According to PBEsol ΔSCF on r²SCAN+rVV10 geometries, a surface Cu atom (bonded to 8 Cu, and to Cl of the adsorbate; 0.1 Å above the adsorbate-free surface's top heavy atom; one of 6 alike) beside reacted SiCl4 (split into Cl3Si (on Cu) and Cl (on Cu)) on pristine copper (100) substrate (adsorbate coverage of 0.99 per nm²) (remark: its lab check passed, but had no case like this; other products may be lower) has an E_B(Cu 2p3/2) (E_F = 0, calibrated to one experimental line) of 932.49 eV and a Cu 2p3/2 core-level shift with respect to the substrate line of -0.32 eV.